Calculated properties

We ran DFT-PBEsol on Sn2SeS3 (C2) and found that its E_f is -0.3 eV atom⁻¹.

We ran DFT-r2SCAN on LiFeSeS (I2_12_12_1) (remark: not the ground state; doubtful) and found that its E_f is -0.5 eV atom⁻¹.

When BeHg3TeS3 (R3m) is calculated with DFT-HSE06, the E_f is -0.4 eV atom⁻¹.

We ran PET-MAD-S 1.6 (machine-learned potential) on Ta2MoN3 (R32) and found that its E_f is -1.0 eV atom⁻¹.